DFT results

[r2SCAN molecular dynamics] OH/H2O (3:1) on AlN(0001), one ligand per top Al atom, recoil ejection of N from the surface, kick along the outward normal to the N atom, which has 4 N-Al bonds to the surface and lies 2.87 Å below the highest atom, 1.00 nm² cell at 0 K, one trajectory after a recoil of 16.32 eV: kinetic energy of the N along the normal (at 41.99 fs) = 1.92 eV, kinetic energy of the N along the normal (at 52.49 fs) = 1.69 eV, kinetic energy of the N along the normal (at 62.86 fs) = 1.57 eV, kinetic energy of the N along the normal (at 74.76 fs) = 1.49 eV, kinetic energy of the N along the normal (at 85.64 fs) = 1.46 eV